Calculated properties

clean InAs(001)-β2(2×4), reaction H2S(g) → SH* + H* (dissociative adsorption; SH goes to the In atom and H to the As atom) at a threefold atom at the trench's edge and the dimer atom that it bears (bare In and bare As), 2.96 nm² cell / r²SCAN+rVV10 / bond distance of the new S-In bond in the product state 2.44 Å / bond distance of the new H-As bond in the product state 1.51 Å